{"formula": "TeI2", "sg": "C2/m", "xc": "r2SCAN+rVV10", "calculated band gap [eV]": 0.22}